Computed values

Bi$_{2}$ScAlO$_{6}$ (R3), (1,1) superlattice by DFT (PBE) (remark: doubtful: it includes the strain energy of another functional's geometry) → E$_{form}$ -2.19 eV/atom